{"formula": "Ru3Ti2Zr2N7", "sg": "R3m, No. 160", "case": "(0001) plane strained biaxially by -1%", "xc": "PET-MAD-S 1.6 (machine-learned potential)", "E_strain [meV/atom]": 3.220, "average in-plane stress (tensile positive) [GPa]": -5.184}
{"formula": "Bi2TeO6", "sg": "Cmce, No. 64", "case": "(100) plane strained biaxially by -3%", "xc": "MACE-MPA-0+D3(BJ) (machine-learned potential)", "E_strain [meV/atom]": 17.48, "average in-plane stress (tensile positive) [GPa]": -6.966}
{"formula": "TaAs", "sg": "I41md", "case": "+3.6% shear strain between [110] and [001]", "xc": "DFT-LDA", "E_strain [meV/atom]": 6.152, "shear component of the stress tensor [GPa]": 3.391}
{"formula": "Bi4Sn4RbCs3", "sg": "Cm, No. 8", "case": "-4.5% strain applied along the [001] axis", "xc": "PET-OMat-S (machine-learned potential)", "E_strain [meV/atom]": 4.770, "uniaxial stress (tension positive) [GPa]": -0.787}
{"formula": "GeSiCSn", "sg": "I2_12_12_1, No. 24", "case": "+2% strain applied along the [010] axis", "xc": "PET-MAD-S 1.6 (machine-learned potential)", "E_strain [meV/atom]": 3.378, "uniaxial stress (tension positive) [GPa]": 2.966}
{"formula": "paraelectric barium aluminate", "case": "+2.4% biaxial strain parallel to (0001), zero out-of-plane strain", "xc": "MACE-MPA-0 (machine-learned potential)", "E_strain [meV/atom]": 10.63, "average in-plane stress (tensile positive) [GPa]": 4.350}
{"formula": "Sc6RuTe2", "sg": "P-62m", "case": "-0.75% uniaxial strain along [1-100]", "xc": "MACE-MPA-0 (machine-learned potential)", "E_strain [meV/atom]": 0.219, "uniaxial stress (tension positive) [GPa]": -0.420}
{"formula": "PbGe7SeTe7", "sg": "Cm, No. 8", "case": "-4.5% strain applied along the [100] axis", "xc": "SevenNet-0 (machine-learned potential)", "E_strain [meV/atom]": 0.329, "uniaxial stress (tension positive) [GPa]": -0.076}
{"formula": "Al6CuRu2", "sg": "C2/m, No. 12", "case": "+2.4% strain applied along the [100] axis", "xc": "SevenNet-l3i5 (machine-learned potential)", "remark": "doubtful: it relaxed to a cell whose proportions differ from the given one's by over 8%", "E_strain [meV/atom]": 2.676, "uniaxial stress (tension positive) [GPa]": 2.467}
{"formula": "TiCu4", "sg": "I4/m", "case": "+1.5% biaxial strain in the (001) plane", "xc": "EAM (force field)", "E_strain [meV/atom]": 0.998, "average in-plane stress (tensile positive) [GPa]": 0.664}
{"formula": "Ga2NSb", "sg": "P3m1", "case": "+3% shear strain between [1-100] and [0001]", "xc": "DFT-LDA", "remark": "doubtful", "E_strain [meV/atom]": 1.000}
{"formula": "metacinnabar (mercury sulfide)", "case": "-1.2% strain applied along the [111] axis", "xc": "WC", "E_strain [meV/atom]": 0.747, "uniaxial stress (tension positive) [GPa]": -0.731}